Computed values

- orthorhombic C9H7FN2O (P212121): r²SCAN+rVV10 nearest neighbours (C–F) 1.36 Å, nearest neighbours (C–C) 1.38 Å
- orthorhombic LaPtZn (Pnma): r²SCAN absorption of a small sphere in water (400 to 700 nm) 20 μm²/μm³, absorption of a small sphere in water (700 to 1350 nm) 5.6 μm²/μm³